* GeSn8C [Cm]: HSE06 calculated E_gap 0.0 eV
* Bi3SbSeTe5 [Pm], -0.5% biaxial strain in the (001) plane: HSEsol calculated E_gap 0.6 eV